Computed values

Compound & Symmetry & Theory & Remark & net magnetic moment μ [Bohr magnetons per atom] \\
\hline
W3O8 & Cmmm & r2SCAN & the magnetic order is undecided & 0.10 \\
RuIr8 & I4/mmm & r2SCAN & - & 0.00 \\
InNi$_{2}$Y & Pmma, orthorhombic & r2SCAN & - & 0.00 \\
Zr2Mn3Ni & R-3m & r2SCAN & - & 1.23 \\
NbPd2Zn & P4/mmm & r2SCAN & - & 0.00 \\
IrTi$_{11}$B$_{24}$ & R-3m, rhombohedral & r2SCAN & - & 0.00 \\
Sc2NiGe & P21/m & r2SCAN+rVV10 & - & 0.00 \\
AcCs$_{3}$F$_{6}$ & P2$_{1}$/c, monoclinic & r2SCAN & - & 0.00 \\
VSi$_{23}$O$_{48}$ & P1, triclinic & r2SCAN & the magnetic order is undecided & 0.01 \\
TaHfSe$_{4}$ & C2/m, monoclinic & r2SCAN+rVV10 & - & 0.00 \\
GaLaSe$_{2}$ & Pmc2$_{1}$, orthorhombic & HSE06+D3 & - & 0.00 \\
Bi$_{2}$ZnSr & I4/mmm, tetragonal & r2SCAN+rVV10 & - & 0.00 \\
Al$_{2}$Ba$_{3}$O$_{6}$ & I4/mmm, tetragonal & r2SCAN+rVV10 & - & 0.00 \\
Tm$_{4}$Li$_{3}$Te$_{8}$ & P-3m1, trigonal & r2SCAN+rVV10 & 4f moments left out & 0.00 \\
Ag$_{2}$GeTeS$_{2}$ & Cmc2$_{1}$, orthorhombic & r2SCAN+rVV10 & - & 0.00 \\
Zr4Cu3As8 & P-4m2 & r2SCAN & - & 0.00 \\
Pd$_{4}$LaCa$_{3}$ & Amm2, orthorhombic & r2SCAN & - & 0.00 \\
Al$_{3}$GaFe$_{4}$ & I4/mmm, tetragonal & r2SCAN & - & 0.00 \\
CdMg$_{2}$SeS$_{2}$ & Cmc2$_{1}$, orthorhombic & r2SCAN & - & 0.00 \\
Cu$_{9}$SrSi$_{4}$ & I4/mcm, tetragonal & r2SCAN & - & 0.00 \\
Sc3CoGa3 & C2/m & r2SCAN & - & 0.00 \\
Cu$_{3}$CsO$_{2}$ & P-3m1, trigonal & HSE06 & - & 0.00 \\
HgMg$_{4}$S$_{5}$ & Cmc2$_{1}$, orthorhombic & r2SCAN+rVV10 & - & 0.00 \\
Tb$_{2}$SrO$_{4}$ & Pnma, orthorhombic & r2SCAN & 4f moments left out & 0.00 \\
Ga$_{2}$Cu$_{2}$TeSe$_{3}$ & C2, monoclinic & HSE06 & - & 0.00 \\
USrBa$_{2}$O$_{6}$ & Fm-3m, cubic & r2SCAN & - & 0.00 \\
chalcopyrite copper gallium telluride & - & r2SCANh & - & 0.00 \\
alpha-manganese dioxide & - & r2SCAN+U & - & 0.00 \\
Zr$_{15}$Y$_{16}$GeO$_{56}$ & R-3m, rhombohedral & r2SCAN & - & 0.00 \\
FeNi$_{15}$Si$_{8}$O$_{32}$ & C2/m, monoclinic & HSE06 & the magnetic order is undecided & 0.04 \\
RuSc$_{2}$ & I4/mmm, tetragonal & r2SCAN & - & 0.00 \\
BaMgGe & P4/nmm & r2SCAN+rVV10 & - & 0.00 \\